{"formula": "cubic ZnS", "case": "Cu-on-Zn substitution (CuZn), charge -1, atom: S with 3 Zn at 2.30 Å and 1 Cu at 2.31 Å, 2.3 Å from the defect", "xc": "r2SCAN ΔSCF", "remark": "such values missed their lab check, which had only other elements", "core-level S 2p binding-energy shift (relative to the perfect crystal) [eV]": -0.71, "initial-state part of the S 2p shift (relative to the perfect crystal) [eV]": -0.71, "final-state (screening) part of the S 2p shift (relative to the perfect crystal) [eV]": 0.00}
{"formula": "α-cristobalite SiO₂(101) at a hydroxyl coverage of 4.9 nm⁻² (one OH per silanol Si)", "case": "reaction O-GaMe2* + AcOH → O-GaMe(OAc)* + CH4 (co-reactant's ligand exchange; following O-H* + GaMe3 → O-GaMe2* + CH4; the grafted Ga is bonded to one O and one OH of the surface), computational cell spanning 1.63 nm^2", "xc": "transition-state theory on r2SCAN+rVV10", "remark": "this method missed its lab check on barriers", "log10 of the rate of crossing the barrier in s⁻¹ (from the gas at 1 Torr, per free site, 200 °C)": 3.9, "log10 of the rate of crossing the barrier in s⁻¹ (from the gas at 1 Torr, per free site, 300 °C)": 3.3, "log10 of the rate of crossing the barrier in s⁻¹ (from the gas at 1 Torr, per free site, 400 °C)": 2.9, "log10 of the rate constant of crossing the barrier in s⁻¹ (from the adsorbed state, 100 °C)": 4.0, "log10 of the rate constant of crossing the barrier in s⁻¹ (from the adsorbed state, 200 °C)": 5.8, "log10 of the rate constant of crossing the barrier in s⁻¹ (from the adsorbed state, 300 °C)": 7.0}